DFT results

| Compound | Case | Theory | Total magnetization of the cell [Bohr magnetons] | Maximum local spin moment [Bohr magnetons] |
|---|---|---|---|---|
| TeSe2 | selenium-site chlorine in a sheet, sublattice concentration 1/24 | r2SCAN | 1 | 0.374 |